tetragonal ordered AlP₀.₄As₀.₆ (I4̄m2, No. 119); MGGAC; harmonic mean of the directional hole effective masses 0.372 m0
KBiF4 (P4/mmm); DFT-HSE06; calculated band gap 4.93 eV